DFT results

monoclinic NiAuS2 [P2/c] by HSE06 => calculated band gap 0.00 eV
tetragonal Cr2VTa5 [I4/mmm], +4.5% biaxial (110) strain at constant perpendicular cell length by HSE06 (remark: doubtful: the average over energy may be far from the value at the Fermi level itself, and can even change the other way) => D(E) averaged from about 0.2 eV below to about 0.2 eV above E_F 0.908 states/eV per atom